DFT (r2SCAN) gives Li6Nb4Mn5H30 (I4) a density of 3.93 g/cm³, an energy above competing phases of 18 meV/atom and a cohesive energy of 2.91 eV/atom.
DFT (r2SCAN) predicts that Lu2AlWN5 (C2/m) (no spin) has a density of 8.38 g/cm³ and a cohesive energy of 6.21 eV/atom.
DFT (r2SCAN) gives monoclinic Hf3Ti2N6 (C2/m) a density of 9.40 g/cm³, an energy above competing phases of 115 meV/atom, a cohesive energy of 6.98 eV/atom and a states at Fermi level of 0.29 per eV per atom.
DFT (r2SCAN) gives ZrGaSi (Cmcm) a density of 6.00 g/cm³, a cohesive energy of 5.02 eV/atom and a states at Fermi level of 0.405 per eV per atom.
DFT (r2SCAN) gives orthorhombic MoReC (Pna21) a density of 13.49 g/cm³, an energy above competing phases of 190 meV/atom, a cohesive energy of 6.85 eV/atom and a states at Fermi level of 0.61 per eV per atom.
DFT (r2SCAN) predicts that monoclinic Ca2GaSnN3 (P21/m) has a density of 4.72 g/cm³, an energy above competing phases of 69 meV/atom and a cohesive energy of 4.23 eV/atom.
DFT (r2SCAN) gives orthorhombic KFe2Sb2 (Cmmm) a density of 5.04 g/cm³, an energy above competing phases of 95 meV/atom, a cohesive energy of 3.20 eV/atom and a states at Fermi level of 0.23 per eV per atom.
r2SCAN+rVV10 predicts that rhombohedral SrSn4 (R-3m) has a density of 5.55 g/cm³, an energy above competing phases of 44 meV/atom, a cohesive energy of 3.49 eV/atom and a states at Fermi level of 0.09 per eV per atom.